{"formula": "F segregated at the Σ3 (112)[1-10] symmetric tilt grain boundary in fcc Al", "case": "one solute atom per 0.78 nm²", "xc": "r²SCAN", "remark": "this method missed its lab check", "segregation energy from its most stable form, off the lattice sites beside an empty Al site, in bulk Al (negative if bound) (most stable site) [eV]": -0.53}